## KBrCl2 (space group P63/mmc, No. 194)
GW (G0W0@r2SCAN) results
calculated Eg^dir: 5.852 eV

## Ga3VO7 (space group R3m, No. 160), +2% biaxial strain in the (11-20) plane, other dimensions held
mTASK results
calculated Eg^dir: 4.232 eV